DFT results

In2Ga2AsP2Sb (P2), at 0.5 GPa; SevenNet-l3i5 (machine-learned potential); lowest optical phonon at the zone centre (negative if imaginary) 64.17 cm⁻¹
Zr3TiO8 (P-43m), +0.8% biaxial strain in the (001) plane; DFT-PBEsol; lowest optical phonon at the zone centre (negative if imaginary) 132.2 cm⁻¹; mean electronic relative permittivity 5.851; long-wavelength refractive index (mean over directions) 2.419; birefringence (extraordinary less ordinary index) 0.001